Calculations on MgPd2Ag [I4/mmm] with r²SCAN yield a G-modulus of 38 GPa and a Young's modulus of 104 GPa. Calculations on PbZrO4 [P2/c] with GGA-PBEsol yield a volume of 13.1 Å3/atom.